Calculated properties

- tetragonal TaMoN(101) surface (No. 129), 8.6 Å thick film: DFT (PBEsol) DOS near E_F (about ±0.2 eV) 0.572 states/eV per atom
- monoclinic Ba₂CN₂Br₂(010) surface (No. 12), 6.9 Å thick film: DFT (PBEsol) VBM depth below vacuum 4.53 eV
- trigonal CsLiZrF₆ (No. 149), neutral O interstitial, 27-atom host supercell, chemical potentials taken from the elemental phases: HSE06 hybrid DFT (remark: doubtful: it includes the strain energy of another functional's geometry) defect formation energy 2.67 eV
- rhombohedral ScFe₃ (No. 166): r2SCAN meta-GGA ΔH_f -0.10 eV/atom
- NbCoP (P31m): PBEsol+DMFT largest lasting magnetic moment of any d shell in the paramagnetic regime 0.136 μ_B, largest instantaneous d-shell moment m_inst 1.726 μ_B
- monoclinic InSb₅Te₉ (No. 8), 2D slab, 1 monolayer: rVV10 (remark: doubtful) VBM depth below vacuum 5.22 eV
- wurtzite GaAs (P63mc), Rh substituting for Ga, 1 in 24: vdW-DF3-opt1 (remark: doubtful: it includes the strain energy of another functional's geometry) substitution energy 1.71 eV
- Ni6AuAg3In2 (P3m1), neutral In vacancy (13-fold site), 36-atom cell: HISS DOS near E_F (about ±0.4 eV) 0.397 states/eV per atom
- orthorhombic ordered Sc₀.₇₅Al₀.₂₅N(010) surface (No. 59), 11.1 Å thick film: vdW-DF-C09 conduction band minimum below the vacuum level 3.33 eV
- rhombohedral Mn₂ZnC (No. 160): PBEsol+DMFT largest lasting magnetic moment of any d shell in the paramagnetic regime 1.298 μ_B, largest instantaneous d-shell moment m_inst 2.280 μ_B, mass enhancement factor 2.764
- Y2ScGa9 (P4/mmm), Tb substituting for Y, 1 in 4: r2SCAN meta-GGA substitution energy -0.02 eV
- monoclinic PtPdIn (No. 12), neutral vacancy on the Pt sublattice (next to 6 In, 4 Pd and 2 Pt), 36-atom host supercell, chemical potentials taken from the elemental phases: r2SCAN+SOC (remark: doubtful: it includes the strain energy of another functional's geometry) defect formation energy 1.20 eV
- stishovite (silicon(IV) oxide) (No. 136), Au atom occupying a Si lattice site, 1/16 substitution: r2SCAN meta-GGA lattice parameter along the a axis 4.238 angstrom, unit-cell edge length c 2.697 angstrom, average distance from the impurity site to the 6 nearest atoms 1.990 angstrom, lattice volume change on a per-atom basis 3.639 %
- Ga2O3 (P63/mmc), neutral O vacancy (4-fold site), 40-atom cell, O-rich: HSE06 hybrid DFT defect formation energy 4.62 eV
- monoclinic ZnN₄H₈Cl₂ (No. 12), Br atom occupying a Cl lattice site, 1/6 substitution: RS-DDH calculated widest gap in the density of states around E_F 7.600 eV, calculated electronic gap between occupied and empty levels 7.600 eV
- CuTiGe (P63mc), (11-20) surface, 4.1 Å film: HSE06 hybrid DFT calculated energy gap 0.00 eV